First-principles data

| Crystal | System | Theory | Remark | Formation energy at the electrode's Fermi level (against double hcp La and hcp Hf) [eV] |
|---|---|---|---|---|
| La substituting for Hf in a TiN(001)/monoclinic HfO₂(010)/TiN(001) stack carrying 7.5 extra O atoms per nm² | 5.7 angstrom from the electrode's outer atomic plane at interface no. 1, inside monoclinic HfO₂, bonding partners 7 O, 9.4×10¹³ per square centimetre | r²SCAN | one site in one model; not checked against measurements | 2.22 |